compound	system	theory	remark	result
monoclinic zirconium(IV) oxide	calcium–titanium complex (Ca(Zr)–Ti(Zr)), charge -1, spin 1/2, about C1 symmetry, nucleus: O with 1 Ti at 1.86 Å, 1 Zr at 2.14 Å and 1 Ca at 2.56 Å, 2.17 Å from the atom with the most spin	r2SCAN on HSE06 geometries	this charge is never the stable one	quadrupolar coupling constant χ of oxygen-17 -5.68 MHz; integrated spin magnetization in the atom's Voronoi volume 0.381 electrons
aqueous species Ba(HO₂)(H₂O)₈⁺	capped square antiprismatic, singlet, ligand bound by 1 OH, protonated at coordinated O; ligand, in any protonation state: peroxide	B3LYP-D4/C-PCM with no outer waters	-	largest harmonic vibrational wave number ν̃ 3851 1/cm
amorphous indium zinc oxide with an atomic In:Zn ratio of 2:1	In atom (bonded to 6 O and 1 H; to 6 O without the defect; 2.01 Å from the defect) at interstitial H (charge -1; as H on metal; nearest metals Zn at 1.9 Å, In at 2.0 Å, Zn at 2.1 Å, Zn at 2.8 Å and In at 3.3 Å)	HSE06 on r2SCAN geometries	such values missed their lab check, which had only other elements; a learned potential made the glass; usually not the lowest form at this charge; the sign means little, as η is near 1	QCC C_Q for In-115 -112 MHz
mono-Br-terminated Si(111), one Br per top-layer Si	etch step (*Si)3SiBr + Cl(g) → Si-Cl-Si, with the radical bridging the two atoms whose bond has parted (Cl• breaking the Si-Si back bond), 1.15 nm^2 surface supercell	HSE06-D3(BJ)//r2SCAN+rVV10 with a ωB97M-V cluster correction	not checked against measurements; the gas has taken charge in one state, which semilocal DFT tends to put too low; without the halogen atom's spin-orbit coupling	adsorption energy before reaction (negative if bound) -0.23 eV